Task: estimate the r2SCAN+rVV10 result for tetragonal AgSbTeSe (No. 123).
Answer: nearest neighbours (Ag–Te) 2.90 Å and nearest neighbours (Sb–Se) 2.90 Å

Q: What does DFT (r2SCAN) give for orthorhombic Sc₆Pd₅Bi (No. 71)?
A: The nearest neighbours (Sc–Pd) is 2.77 Å and the nearest neighbours (Sc–Bi) is 2.98 Å.

Q: What does DFT (r2SCAN) give for Sr2NpN3 (Cmc21)?
A: The nearest neighbours (Np–N) is 2.04 Å and the nearest neighbours (Sr–N) is 2.46 Å.

Task: estimate the DFT (r2SCAN) result for hexagonal ScZn₄Ga (No. 191).
Answer: nearest neighbours (Zn–Zn) 2.52 Å, nearest neighbours (Sc–Zn) 2.88 Å and nearest neighbours (Sc–Ga) 2.90 Å

Task: estimate the DFT (r2SCAN) result for cubic ordered Ga₀.₈₇₅Al₀.₁₂₅ (No. 225).
Answer: nearest neighbours (Ga–Al) 2.92 Å and nearest neighbours (Ga–Ga) 2.92 Å

Task: estimate the r2SCAN+U result for monoclinic SrMoF₆ (No. 12).
Answer: nearest neighbours (Mo–F) 1.94 Å and nearest neighbours (Sr–F) 2.38 Å

Task: estimate the r2SCAN+rVV10 result for CeNI (P4/nmm).
Answer: nearest neighbours (Ce–N) 2.28 Å and nearest neighbours (Ce–I) 3.42 Å

Task: estimate the r2SCAN+U result for orthorhombic Ba₅Mn₅O₁₄ (No. 40).
Answer: nearest neighbours (Mn–O) 1.85 Å and nearest neighbours (Ba–O) 2.72 Å

Q: What does DFT (r2SCAN) give for tetragonal BaLaGa (No. 129)?
A: The nearest neighbours (La–Ga) is 3.15 Å and the nearest neighbours (Ba–Ga) is 3.29 Å.

Q: What does r2SCAN+rVV10 give for monoclinic C₁₂H₁₂CdI₂N₂ (No. 15)?
A: The nearest neighbours (N–H) is 1.02 Å, the nearest neighbours (H–C) is 1.08 Å, the nearest neighbours (C–C) is 1.39 Å, the nearest neighbours (N–Cd) is 2.34 Å and the nearest neighbours (Cd–I) is 2.87 Å.

Task: estimate the DFT (r2SCAN) result for rhombohedral MnRh₄Ga₃ (No. 166).
Answer: nearest neighbours (Rh–Ga) 2.54 Å and nearest neighbours (Mn–Rh) 2.63 Å

Task: estimate the r2SCAN+rVV10 result for rhombohedral YInSe₂ (No. 166).
Answer: nearest neighbours (Y–Se) 2.87 Å and nearest neighbours (In–Se) 3.25 Å

Q: What does r2SCAN+rVV10 give for monoclinic ordered La₃SbSe₁.₅S₀.₅ (No. 12)?
A: The nearest neighbours (La–S) is 2.98 Å, the nearest neighbours (La–Se) is 3.04 Å and the nearest neighbours (La–Sb) is 3.15 Å.

Q: What does DFT (r2SCAN) give for orthorhombic PtSn (No. 62)?
A: The nearest neighbours (Pt–Sn) is 2.67 Å.

Q: What does DFT (r2SCAN) give for Cu6Zn2Ge (P-1)?
A: The nearest neighbours (Cu–Zn) is 2.53 Å, the nearest neighbours (Cu–Cu) is 2.55 Å and the nearest neighbours (Cu–Ge) is 2.58 Å.

Q: What does r2SCAN+rVV10 give for monoclinic CrSbS₄ (No. 12)?
A: The nearest neighbours (Cr–S) is 2.41 Å and the nearest neighbours (Sb–S) is 2.47 Å.

Q: What does DFT (r2SCAN) give for Sr2Zn4GeSi3 (P-4m2)?
A: The nearest neighbours (Zn–Si) is 2.44 Å, the nearest neighbours (Zn–Ge) is 2.57 Å and the nearest neighbours (Sr–Si) is 3.27 Å.

Q: What does DFT (r2SCAN) give for tetragonal IrPd₁₂Pt₃ (No. 123)?
A: The nearest neighbours (Ir–Pd) is 2.73 Å, the nearest neighbours (Pd–Pd) is 2.73 Å and the nearest neighbours (Pd–Pt) is 2.76 Å.

Task: estimate the DFT (r2SCAN) result for tetragonal ScZrAu₄ (No. 123).
Answer: nearest neighbours (Au–Au) 2.87 Å, nearest neighbours (Sc–Au) 2.90 Å and nearest neighbours (Zr–Au) 2.91 Å

Task: estimate the r2SCAN+rVV10 result for triclinic C₈H₆O₆Pb (No. 2).
Answer: nearest neighbours (H–O) 0.98 Å, nearest neighbours (H–C) 1.08 Å, nearest neighbours (C–O) 1.25 Å, nearest neighbours (C–C) 1.39 Å and nearest neighbours (Pb–O) 2.45 Å

Q: What does DFT (r2SCAN) give for Sc3MgO (Cm)?
A: The nearest neighbours (Sc–O) is 2.15 Å, the nearest neighbours (Mg–O) is 2.46 Å and the nearest neighbours (Sc–Mg) is 3.04 Å.

Task: estimate the DFT (r2SCAN) result for Rb3Be2F8 (R-3m).
Answer: nearest neighbours (Be–F) 1.54 Å and nearest neighbours (Rb–F) 2.84 Å

Q: What does DFT (r2SCAN) give for monoclinic Sc₃S₄ (No. 12)?
A: The nearest neighbours (Sc–S) is 2.54 Å.

Task: estimate the DFT (r2SCAN) result for orthorhombic Y₃Zn₃Al₈ (No. 71).
Answer: nearest neighbours (Zn–Al) 2.55 Å, nearest neighbours (Al–Al) 2.59 Å, nearest neighbours (Y–Zn) 3.09 Å and nearest neighbours (Y–Al) 3.13 Å